Simulation summary

formula & space group & functional & calculated distance of the quasiparticle gap (G₀W₀ with SOC) from 0.8 eV [eV] \\
\hline
Na$_5$MgSnSb & #160 & derived from G0W0@r2SCAN (with r2SCAN's spin-orbit coupling added) & 0.29 \\
hexagonal Na$_3$Sb & - & derived from G0W0@r2SCAN (with r2SCAN's spin-orbit coupling added) & 0.53 \\